Calculated properties

Q: What does r2SCAN+rVV10 give for BaSrCaWO6 (space group Cm, #8) (remark: doubtful: the cell and its end members may not have kept one structure)?
A: The energy of mixing from Ba2CaWO6 and Sr2CaWO6 in the C2/m structure is 9.016 meV/atom.

Q: What does r²SCAN give for Cu2InGaSe2Te2 (space group C2) (+1.5% biaxial strain in the (001) plane)?
A: The longest distance from Se to its first shell of neighbours is 2.653 Å and the strain normal to the (001) plane is -1.046 %.

Q: What does MACE-MPA-0 (machine-learned potential) give for Cu2ZrTe3 (space group C2/m) (at 6 GPa)?
A: The volume is 22.6 Å³/atom.

Q: What does r²SCAN give for FrRb2TaO4 (space group I-42m) (+2% biaxial strain in the (001) plane, other dimensions held)?
A: The energy relative to the unstrained cell is 4.290 meV/atom and the mean in-plane stress, positive in tension is 1.364 GPa.